{"formula": "clean (110) surface of molybdenum", "case": "reaction 2 SiC4H11O3* → Si2C4H13O6* + C4H9* at a full inhibitor layer of butyltrihydroxysilane (bound by Si(nBu)(OH)3 → SiC4H11O3* + ½ H2; 5.2 per nm²), 1.54 nm² periodic slab model", "xc": "transition-state theory on rev-vdW-DF2//r2SCAN+rVV10", "remark": "r2SCAN+rVV10 missed its lab check on layers' densities and losses; from a constrained structure, not a true saddle; with estimated vibrations", "Arrhenius activation energy in the forward direction at 250 °C [eV]": 2.39, "log10 of the forward rate coefficient in s⁻¹ at 250 °C": -9.5, "log10 of the forward rate per site in s⁻¹ at 250 °C, ignoring the reverse reaction": -9.5}
{"formula": "hydroxylated m-HfO₂(1̄11) (2.3 terminal OH/nm², 2.3 bridging OH/nm²)", "case": "reaction C3H9OSi* + H* → C3H10OSi at a full inhibitor layer of (dimethylamino)trimethylsilane (bound by SiMe3(NMe2) + H* → SiC3H9* + C2H7N; 3.1 per nm²), 1.31 nm² periodic slab model", "xc": "transition-state theory on rev-vdW-DF2//r2SCAN+rVV10", "remark": "r2SCAN+rVV10 missed its lab check on layers' densities and losses; a lower path may exist", "Arrhenius activation energy in the forward direction at 250 °C [eV]": 0.77, "log10 of the forward rate coefficient in s⁻¹ at 250 °C": 6.0, "common logarithm of the rate coefficient for the reverse process (per second) at 250 °C": 10.9}
{"formula": "clean (110) surface of tungsten", "case": "reaction C3H7O* → C3H7* + O* at a full inhibitor layer of isopropanol (bound by iPrOH → C3H7O* + ½ H2; 4.0 per nm²), 1.48 nm² periodic slab model", "xc": "transition-state theory on r2SCAN+rVV10", "remark": "this method missed its lab check on layers' densities and losses; a higher saddle may lie on the way; an unconfirmed saddle; an upper limit; its electronic state is in doubt; with estimated vibrations", "Arrhenius activation energy in the forward direction at 250 °C [eV]": 0.63, "log10 of the forward-reaction A-factor (in 1/s) at 250 °C": 13.5, "log10 of the forward rate coefficient in s⁻¹ at 250 °C": 7.4, "log10 of the forward rate per site in s⁻¹ at 250 °C, ignoring the reverse reaction": 7.4}
{"formula": "bare TiN(100) slab", "case": "reaction C4H10N* → C4H9N + H* at a full inhibitor layer of butylamine (bound by BuNH2 → C4H10N* + ½ H2; 5.6 per nm²), 1.78 nm² periodic slab model", "xc": "transition-state theory on r2SCAN+rVV10", "remark": "this method missed its lab check on layers' densities and losses", "Arrhenius activation energy in the forward direction at 250 °C [eV]": 1.09, "log10 of the forward-reaction A-factor (in 1/s) at 250 °C": 12.6, "log10 of the forward rate coefficient in s⁻¹ at 250 °C": 2.1, "common logarithm of the rate coefficient for the reverse process (per second) at 250 °C": 12.3, "Arrhenius activation energy for desorption of the gaseous product at 250 °C [eV]": 1.22, "log10 of the frequency factor for desorption of the gaseous product in s⁻¹ at 250 °C": 18.4}
{"formula": "clean (111) surface of copper", "case": "reaction SiC4H11* → C4H9* + SiH* + H* at a full inhibitor layer of butylsilane (bound by SiH3(nBu) → SiC4H11* + ½ H2; 6.1 per nm²), 1.48 nm² periodic slab model", "xc": "transition-state theory on optB88-vdW//r2SCAN+rVV10", "remark": "r2SCAN+rVV10 missed its lab check on layers' densities and losses; a higher saddle may lie on the way; a surface atom is also pulled from its site; with estimated vibrations", "Arrhenius activation energy in the forward direction at 250 °C [eV]": 2.05, "log10 of the forward rate coefficient in s⁻¹ at 250 °C": -6.8, "log10 of the forward rate per site in s⁻¹ at 250 °C, ignoring the reverse reaction": -6.8}
{"formula": "clean (0001) surface of ruthenium", "case": "reaction C6H18NSi2* → CH2* + C5H16NSi2* at a full inhibitor layer of hexamethyldisilazane (bound by SiMe3(NHSiMe3) → Si2C6H18N* + ½ H2; 1.9 per nm²), 1.57 nm² periodic slab model", "xc": "transition-state theory on rev-vdW-DF2//r2SCAN+rVV10", "remark": "r2SCAN+rVV10 missed its lab check on layers' densities and losses; with estimated vibrations", "Arrhenius activation energy in the forward direction at 250 °C [eV]": 0.12, "log10 of the forward rate coefficient in s⁻¹ at 250 °C": 11.7, "log10 of the forward rate per site in s⁻¹ at 250 °C, ignoring the reverse reaction": 11.7}